First-principles data

Formula, Symmetry, System, Functional, Remark, Surface energy [J m⁻²]
(11-20)-oriented hexagonal KCuTe surface, P6₃/mmc, 8.8 Å thick film, DFT-r2SCAN, -, 0.38
(001)-oriented tetragonal PdCu₂ surface, I4/mmm, 17.8 Å thick film, PET-OMAD-S (machine-learned potential), -, 1.93
(110)-oriented tetragonal Hf₃TaMn₄ surface, P4/mmm, 10.9 Å thick film, DFT-r2SCAN, doubtful, 1.83
(111)-oriented cubic Ni₆In₂N surface, Fm-3m, 13.0 Å thick film, N12, doubtful: it includes the strain energy of another functional's geometry, 1.43
(010)-oriented monoclinic CaLa₂ZrO₆ surface, P2₁/c, 12.0 Å thick film, DFT-r2SCAN, -, 1.10
(001)-oriented orthorhombic LiGdO₂ surface, Pnma, 7.9 Å thick film, SevenNet-0 (machine-learned potential), -, 1.65
(100)-oriented tetragonal Hf₂WSi₂ surface, P4/mbm, 9.9 Å thick film, r²SCAN+SOC, doubtful: it includes the strain energy of another functional's geometry, 2.77
BaNiGa2, R-3m, "(11-20) surface, 10.4 Å film", DFT-r2SCAN, -, 0.84
(110)-oriented tetragonal ordered Hf₁.₅Zr₀.₅Pd surface, P4mm, 6.9 Å thick film, PET-OMAD-S (machine-learned potential), -, 1.82
(110)-oriented orthorhombic V₂Rh₃ surface, Immm, 8.6 Å thick film, vdW-DF3-opt2, doubtful: it includes the strain energy of another functional's geometry, 2.48
TiFe2Ga, Fm-3m, "(110) surface, 6.1 Å film", PET-OMat-S (machine-learned potential), -, 2.18
Au2AgInSb, P3m1, "(11-20) surface, 6.4 Å film", r²SCAN+SOC, doubtful: it includes the strain energy of another functional's geometry, 0.61
(11-20)-oriented rhombohedral LiReO₃ surface, R3c, 10.1 Å thick film, DFT-r2SCAN, -, 1.27
(11-20)-oriented trigonal YbZn₂As₂ surface, P-3m1, 8.3 Å thick film, HISS, doubtful: it includes the strain energy of another functional's geometry, 0.76
(11-20)-oriented hexagonal BaPd₂Ge surface, P6₃/mmc, 4.4 Å thick film, DFT-r2SCAN, -, 0.80
(110)-oriented tetragonal FeNi₂ surface, I4/mmm, 7.0 Å thick film, WC, doubtful: it includes the strain energy of another functional's geometry, 2.90
CoSn4, I41/acd, "(001) surface, 5.8 Å film", r²SCAN+rVV10, -, 0.78
(010)-oriented monoclinic scandium(III) telluride surface, P2₁/m, 10.1 Å thick film, DFT (LDA), doubtful: it includes the strain energy of another functional's geometry, 0.71
(110)-oriented orthorhombic BaScAuTe₃ surface, Cmcm, 4.2 Å thick film, DFT-r2SCAN, doubtful: it includes the strain energy of another functional's geometry, 0.49
MgTiN2, R-3m, "(11-20) surface, 7.5 Å film", MACE-MPA-0 (machine-learned potential), -, 2.41
RhPt2Al4, R-3m, "(0001) surface, 13.7 Å film", PET-OMat-S (machine-learned potential), -, 1.28
(010)-oriented orthorhombic Sr₅CaZn₆ surface, Cmmm, 8.0 Å thick film, HISS, doubtful: it includes the strain energy of another functional's geometry, 0.57
(10-10)-oriented hexagonal IrNi₅ surface, P-62m, 11.3 Å thick film, DFT-r2SCAN, doubtful: it includes the strain energy of another functional's geometry, 2.27
(110)-oriented tetragonal VGeO₄ surface, I4₁md, 6.6 Å thick film, DFT-PBEsol, -, 0.91